the gas-phase reaction TiMe(OMe)3 → TiMe(OMe)2 + OMe was studied in a collision-limit estimate on ωB97M(2)//PBE0-D3(BJ) (remark: not checked against measurements), where its log10 of an upper bound on the high-pressure rate constant in s⁻¹ (200 °C) equals -26.8, its log10 of an upper bound on the high-pressure rate constant in s⁻¹ (300 °C) equals -18.6 and its log10 of an upper bound on the high-pressure rate constant in s⁻¹ (400 °C) equals -12.8.